DFT results

r²SCAN+U shifted to the HSE06 gap predicts that CrZnFrF₆ (space group Imma) has a long-wavelength limit of the optical refractive index n∞ of 1.54, an ε∞ of 2.38, a real part of the complex refractive index at 589 nm of 1.55, a long-wavelength birefringence of 0.018, an optical birefringence at 589 nm of 0.019 and an Abbe value of 72.
r²SCAN+rVV10 shifted to the HSE06 gap predicts that MgK₂Te₂ (space group Ibam) has a long-wavelength limit of the optical refractive index n∞ of 2.08, an ε∞ of 4.32, a real part of the complex refractive index at 589 nm of 2.20, a long-wavelength birefringence of 0.038, an optical birefringence at 589 nm of 0.048 and an Abbe value of 12.
r²SCAN shifted to the HSE06 gap predicts that Sr2YSbO6 (space group R-3) has a long-wavelength limit of the optical refractive index n∞ of 1.87, an ε∞ of 3.49, a real part of the complex refractive index at 589 nm of 1.90, a long-wavelength birefringence of 0.024, an optical birefringence at 589 nm of 0.025 and an Abbe value of 48.
r²SCAN+rVV10 shifted to the HSE06 gap predicts that AuCeKS₃ (space group Cmcm) has a long-wavelength limit of the optical refractive index n∞ of 2.61, an ε∞ of 6.80, a real part of the complex refractive index at 589 nm of 3.47, a long-wavelength birefringence of 0.445, an optical birefringence at 589 nm of 1.325 and a threshold energy for direct absorption of 1 per micrometer of 2.06 eV.
r²SCAN+rVV10 shifted to the HSE06 gap gives AuNaBr₄ (space group P2₁/c) a long-wavelength limit of the optical refractive index n∞ of 2.26, an ε∞ of 5.11, a real part of the complex refractive index at 589 nm of 2.67, a long-wavelength birefringence of 0.372, an optical birefringence at 589 nm of 0.559 and a threshold energy for direct absorption of 1 per micrometer of 2.24 eV.
r²SCAN+rVV10 shifted to the HSE06 gap predicts that In₂ScRbCl₆ (space group R-3) has a long-wavelength limit of the optical refractive index n∞ of 1.88, an ε∞ of 3.53, a real part of the complex refractive index at 589 nm of 1.94, a long-wavelength birefringence of 0.029, an optical birefringence at 589 nm of 0.033 and an Abbe value of 20.
r²SCAN shifted to the HSE06 gap gives RbBeRhSe3 (space group Cmcm) a long-wavelength limit of the optical refractive index n∞ of 3.29, an ε∞ of 10.9, a real part of the complex refractive index at 589 nm of 3.36, a long-wavelength birefringence of 1.495, an optical birefringence at 589 nm of 0.265 and a threshold energy for direct absorption of 1 per micrometer of 1.02 eV.
r²SCAN shifted to the HSE06 gap predicts that Cs2NaFeH6 (space group P-3m1) has a long-wavelength limit of the optical refractive index n∞ of 1.66, an ε∞ of 2.74, a real part of the complex refractive index at 589 nm of 1.69, a long-wavelength birefringence of 0.019, an optical birefringence at 589 nm of 0.020 and an Abbe value of 31.
r²SCAN+rVV10 shifted to the HSE06 gap predicts that ScK₂HBr₆ (space group P-1) has a long-wavelength limit of the optical refractive index n∞ of 1.80, an ε∞ of 3.24, a real part of the complex refractive index at 589 nm of 1.85, a long-wavelength birefringence of 0.160, an optical birefringence at 589 nm of 0.181 and an Abbe value of 24.
r²SCAN shifted to the HSE06 gap predicts that double perovskite OsLa₂NaO₆ has a long-wavelength limit of the optical refractive index n∞ of 2.15, an ε∞ of 4.61, a real part of the complex refractive index at 589 nm of 2.23, a long-wavelength birefringence of 0.072, an optical birefringence at 589 nm of 0.108 and a threshold energy for direct absorption of 1 per micrometer of 2.79 eV.
r²SCAN shifted to the HSE06 gap gives AgYPbS₃ (space group C2/m) a long-wavelength limit of the optical refractive index n∞ of 2.81, an ε∞ of 7.92, a real part of the complex refractive index at 589 nm of 3.13, a long-wavelength birefringence of 0.184, an optical birefringence at 589 nm of 0.360 and a threshold energy for direct absorption of 1 per micrometer of 2.30 eV.
r²SCAN shifted to the HSE06 gap predicts that Cs2NaAsO4 (space group P21/m) has a long-wavelength limit of the optical refractive index n∞ of 1.67, an ε∞ of 2.80, a real part of the complex refractive index at 589 nm of 1.69, a long-wavelength birefringence of 0.012, an optical birefringence at 589 nm of 0.012 and an Abbe value of 52.
r²SCAN+rVV10 shifted to the HSE06 gap predicts that SnLiKS₂ (space group C2/m) has a long-wavelength limit of the optical refractive index n∞ of 2.21, an ε∞ of 4.88, a real part of the complex refractive index at 589 nm of 2.37, a long-wavelength birefringence of 0.125, an optical birefringence at 589 nm of 0.140 and a threshold energy for direct absorption of 1 per micrometer of 2.55 eV.
r²SCAN shifted to the HSE06 gap predicts that Ga₂GeO₅ (space group Cmcm) has a long-wavelength limit of the optical refractive index n∞ of 1.84, an ε∞ of 3.40, a real part of the complex refractive index at 589 nm of 1.87, a long-wavelength birefringence of 0.022, an optical birefringence at 589 nm of 0.023 and an Abbe value of 50.
r²SCAN shifted to the HSE06 gap predicts that Pb₂Mg₂RbCs₃ (space group Pm) has a long-wavelength limit of the optical refractive index n∞ of 3.40, an ε∞ of 11.6, a real part of the complex refractive index at 589 nm of 2.39, a long-wavelength birefringence of 0.660, an optical birefringence at 589 nm of 0.445 and a threshold energy for direct absorption of 1 per micrometer of 0.71 eV.
r²SCAN shifted to the HSE06 gap+SOC predicts that RbPbYCl6 (space group P-31c) has a long-wavelength limit of the optical refractive index n∞ of 1.75, an ε∞ of 3.07, a real part of the complex refractive index at 589 nm of 1.79, a long-wavelength birefringence of 0.050, an optical birefringence at 589 nm of 0.058 and an Abbe value of 25.